Computed values

HSE06-D3(BJ)//r2SCAN+rVV10 run on amorphous SiO2 with 4.1 OH per nm², HfCl4 adsorbed on a full inhibitor layer of bis(dimethylamino)dimethylsilane (bound by SiMe2(NMe2)2 + H* → SiC4H12N* + C2H7N; 2.1 per nm²), less one molecule per cell,, 1.45 nm² cell (remark: not checked against measurements; one patch of a glass that a learned potential made; the reference layer relaxed to a lower form; the slab has a lower form) finished: ΔE_ads for the molecularly adsorbed state (negative = stable) = -1.20 eV
r2SCAN+rVV10 run on amorphous Si3N4 with 4.3×10¹⁴ cm⁻² NH2 and 4.3×10¹⁴ cm⁻² NH, HfCl4 adsorbed on a full inhibitor layer of 1,2-ethanedithiol (bound by ethanedithiol + NH2* → C2H5S2* + NH3; 3.4 per nm²), less one molecule per cell,, 1.16 nm² periodic slab model (remark: not checked against measurements; one patch of a glass that a learned potential made; the reference layer relaxed to a lower form; the slab has a lower form) finished: ΔE_ads for the molecularly adsorbed state (negative = stable) = -1.23 eV
r2SCAN+rVV10 run on clean W(110) surface, Si2Cl6 adsorbed on a full inhibitor layer of (dimethylamino)trimethylsilane (bound by SiMe3(NMe2) → SiC5H14N* + ½ H2; 2.0 per nm²), 1.48 nm² periodic slab model (remark: not checked against measurements; it binds more strongly between the inhibitors) finished: ΔE_ads for the molecularly adsorbed state (negative = stable) = -0.47 eV
HSE06-D3(BJ)//r2SCAN+rVV10 run on amorphous Al2O3 with 7.2×10¹⁴ OH/cm², dicarbonyl(methylcyclopentadienyl)(nitrosyl)molybdenum adsorbed on a full inhibitor layer of acetic acid (bound by AcOH + OH* → C2H3O2* + H2O; 5.4 per nm²), less one molecule per cell,, 1.11 nm² periodic slab model (remark: not checked against measurements; one patch of a glass that a learned potential made; the reference layer relaxed to a lower form; the slab has a lower form) finished: ΔE_ads for the molecularly adsorbed state (negative = stable) = -0.97 eV
r2SCAN+rVV10 run on clean Mo(110) surface, Mo(CO)6 adsorbed on a full inhibitor layer of butylphosphonic acid (bound by BuPO3H2 → PC4H10O3* + ½ H2; 5.9 per nm²), 1.54 nm² periodic slab model (remark: not checked against measurements) finished: ΔE_ads for the molecularly adsorbed state (negative = stable) = -0.38 eV
r2SCAN+rVV10 run on clean Ru(0001) surface, dichlorobis(cyclopentadienyl)hafnium adsorbed on a full inhibitor layer of aniline (bound by aniline → C6H6N* + ½ H2; 1.9 per nm²), 1.57 nm² periodic slab model (remark: not checked against measurements) finished: ΔE_ads for the molecularly adsorbed state (negative = stable) = -1.05 eV
r2SCAN+rVV10 run on bare TiN(100) slab, WCl5 adsorbed on a full inhibitor layer of acetylacetone (enol) (bound by Hacac → C5H7O2* + ½ H2; 3.4 per nm²), 1.78 nm² periodic slab model (remark: not checked against measurements; the adsorbed precursor is ionized, so this holds only at about one per cell) finished: ΔE_ads for the molecularly adsorbed state (negative = stable) = -1.79 eV
optB88-vdW//r2SCAN+rVV10 run on amorphous HfO2 with 6.7×10¹⁴ OH/cm², dimethylbis(methylcyclopentadienyl)hafnium adsorbed on a full inhibitor layer of bis(dimethylamino)dimethylsilane (bound by SiMe2(NMe2)2 + H* → SiC4H12N* + C2H7N; 1.7 per nm²), less one molecule per cell,, 1.19 nm² periodic slab model (remark: not checked against measurements; one patch of a glass that a learned potential made) finished: ΔE_ads for the molecularly adsorbed state (negative = stable) = -1.56 eV